3C-carborundum in F-43m, tungsten hopping between interstitial positions, 1+ charge state, unpaired electrons: 1 | r2SCAN | migration barrier in all three dimensions 1.46 eV
polar orthorhombic hafnium dioxide in Pca21, manganese hopping between interstitial positions, neutral charge state, unpaired electrons: 1 | r2SCAN (remark: If the spin changes on the way, to 3 unpaired electrons, the barrier in r2SCAN could be as low as 1.61 eV; If the spin changes on the way, to 3 unpaired electrons, the barrier in HSE06 could be as low as 1.47 eV) | migration energy (E_m) parallel to [0 0 1] 2.19 eV | diffusion barrier in the (0 1 0) plane (upper limit) 2.46 eV